Calculated properties

- alpha-Al2O3 (R-3c), C on Al's site next to La on Al's site, charge 0, C1 symmetry: RPBE at r2SCAN's lattice average distance between the defect C atom and 2 neighboring O atoms 1.343 angstrom